Computed values

crystal, system, functional, mean Bader charge on Sc atoms [e], mean Bader charge on Hf atoms [e], mean Bader charge on Ta atoms [e], mean Bader charge on O atoms [e]
antipolar orthorhombic Pbca HfO2 with cation fractions of 6.25% scandium and 6.25% tantalum, "σ = 0, single SQS configuration, Hf28Sc2Ta2O64", r²SCAN+rVV10, 2.14, 2.73, 3.05, -1.36